Computed values

| crystal | space group | method | result |
|---|---|---|---|
| Cs₂LiCaI₅ | No. 36 | r2SCAN+rVV10 | energy above hull 15 meV/atom; cohesive energy 3.13 eV/atom; density 4.02 g/cm³; formation energy with spin-orbit coupling -1.707 eV/atom |
| La₂CoPtGe₄ | No. 38 | r2SCAN | formation energy -0.83 eV per atom |
| FeCo₇ | No. 123 | r2SCAN | interband ε2 (0.5 eV) 35; interband ε2 (0.75 eV) 31; interband ε2 (1 eV) 27; interband ε2 (1.25 eV) 23; interband ε2 (1.5 eV) 21; interband ε2 (2 eV) 23 |
| Hf₁₀FeSb₅ | No. 97 | r2SCAN | electrons per atom (filled shells, Sb 5p) 3.5; band centre from the Fermi level (filled shells, Sb 5p) -4.09 eV |
| C₁₅H₁₁ClLiN₃O₄ | No. 2 | r2SCAN+rVV10 | distance to the next valence band 0.18 eV |
| LaPdAu₂Zn₂ | No. 65 | r2SCAN | plasma frequency 5.55 eV; rms Fermi velocity 6.75 ×10⁵ m/s; resistivity times mean free path 11.4 ×10⁻¹⁶ Ω m²; lowest plasma frequency 4.55 eV; highest plasma frequency 6.55 eV; resistivity times mean free path along best axis 9.14 ×10⁻¹⁶ Ω m² |
| Ac3O4At | P4/mmm | r2SCAN | mean Bader charge (Ac) 2.19 e; mean Bader charge (O) -1.45 e; mean Bader charge (At) -0.77 e |
| InNF | No. 12 | r2SCAN+rVV10 | volume 20.8 Å³ per atom |